Within DFT-r2SCAN, Ti5B6 in Cmmm is found to have an elastic constant (C11) of 586 GPa, an elastic constant (C12) of 53.6 GPa, an elastic constant (C13) of 92.4 GPa, an elastic constant (C22) of 501 GPa, an elastic constant (C23) of 113 GPa and an elastic constant (C33) of 435 GPa.

TlY(AsO4)2 in I-4m2 was studied in r2SCAN shifted to the HSE06 gap, where its onset of direct absorption at 1 per μm equals 3.86 eV, its theoretical onset above band gap equals 0.55 eV, its onset of direct absorption at 10 per μm equals 4.30 eV, its direct absorption at 589 nm equals 0.00 per μm and its efficiency of an ideal solar cell 0.5 μm thick by direct absorption equals 0.2 %.

K2CdZrSe4 in P2/m was studied in DFT-HSE06, where its theoretical least direct gap equals 1.37 eV and its theoretical band gap with spin-orbit coupling equals 1.22 eV.

Within r2SCAN+rVV10 shifted to the HSE06 gap, Cs2OsCl6 in I4/mmm is found to have a theoretical onset above band gap of 0.08 eV, an onset of direct absorption at 10 per μm of 1.79 eV, a direct absorption at 589 nm of 0.043 per μm and an efficiency of an ideal solar cell 0.5 μm thick by direct absorption of 14.4 %.

Within DFT-r2SCAN, La2Pt2Cu in C2/m is found to have a theoretical band gap with spin-orbit coupling of 0.00 eV.

Within DFT-r2SCAN, YAl7N8 in Cm is found to have a mean Bader basin volume (Y) of 12.8 Å³, a mean Bader basin volume (Al) of 4.0 Å³ and a mean Bader basin volume (N) of 17.5 Å³.

RbTlCoO3 in P-1 was studied in r2SCAN+U, where its mean electron effective mass equals 0.51 electron masses.

CsAgCoCl4 in P2_1/m was studied in r2SCAN+U+rVV10, where its formation energy equals -1.29 eV per atom.